DFT results

When Ti₄MnCu [P4/mmm] is calculated with RPA@r²SCAN (remark: doubtful: it includes the strain energy of another functional's geometry), the ΔEf is -0.07 eV atom⁻¹.